Computed values

r2SCAN predicts that orthorhombic Co2 Fe1 Nb3 Ti6 (space group No. 65) has a magnetization M of 0.17 μ_B/atom.

r2SCAN predicts that the (110) facet of monoclinic Co1 Cu5 Ni4 (space group No. 12) (thickness t = 10.1 Å) has a magnetization M of 0.41 μ_B/atom.

r2SCAN predicts that the (11-20) facet of rhombohedral Co1 Fe1 Sb2 Ti2 (space group No. 160) (thickness t = 8.2 Å) has a magnetization M of 0.32 μ_B/atom.

HISS predicts that the (110) facet of xenotime holmium orthophosphate (thickness t = 4.9 Å) has a magnetization M of 0.67 μ_B/atom.

r2SCAN gives a (001) surface slab of B2 Mo1 Ni1 (film thickness ~13 Å, plane indexed on the ordered lattice, Co replacing the outermost Ni atoms) a magnetization M of 0.11 μ_B/atom.

LDA predicts that PdNiCu2 (space group R-3m) has a magnetization M of 0.00 μ_B/atom.

vdW-DF2 gives the (110) facet of cubic Fe1 Ga1 Ir1 Ti1 (space group No. 216) (thickness t = 10.5 Å) a magnetization M of 0.15 μ_B/atom.

r²SCAN+D3(BJ) predicts that an isolated sheet of orthorhombic PuI3 (plutonium(III) iodide) (space group No. 63) (2L) has a magnetization M of 1.25 μ_B/atom.